First-principles data

At the r2SCAN meta-GGA level, the Fe-Ir-Zn compound Fe2IrZn in P4/mmm shows a shear modulus of 75.1 GPa, a Young's modulus of 200 GPa, a Poisson ratio of 0.33, a density of 11.8 g/cm³, a hydrostatic bulk modulus of 194 GPa and a universal anisotropy index of 2.6.